Computed values

| formula | space group | functional | remark | result |
|---|---|---|---|---|
| sigma-phase Ta2Al | - | optB88-vdW//rev-vdW-DF2 | - | enthalpy of formation at 298 K (harmonic approximation) -0.231 eV per atom |
| ScCl3 | R-3 | rev-vdW-DF2 | not checked against measurements; has imaginary modes | ΔHf(298 K) from Sc(s) and Cl2(g, 1 bar), harmonic approximation -2.304 eV per atom |
| B2 IrAl | - | r2SCAN+rVV10//rev-vdW-DF2 | - | enthalpy of formation at 298 K (harmonic approximation) -1.015 eV per atom |
| fluorite-type platinum dialuminide | Fm-3m, No. 225 | r2SCAN+rVV10//rev-vdW-DF2 | - | enthalpy of formation at 298 K (harmonic approximation) -0.931 eV per atom |
| orthorhombic ruthenium sesquisilicide | - | RPBE//rev-vdW-DF2 | - | enthalpy of formation at 298 K (harmonic approximation) -0.596 eV per atom |
| beta-zirconium diiodide | - | rev-vdW-DF2 | not checked against measurements | ΔHf(298 K) from Zr(s) and I2(g, 1 bar), harmonic approximation -1.173 eV per atom |
| WAl12 | Im-3, No. 204 | optB88-vdW//rev-vdW-DF2 | - | enthalpy of formation at 298 K (harmonic approximation) -0.102 eV per atom |
| Zr3Si | P42/n, No. 86 | optB88-vdW//rev-vdW-DF2 | - | enthalpy of formation at 298 K (harmonic approximation) -0.542 eV per atom |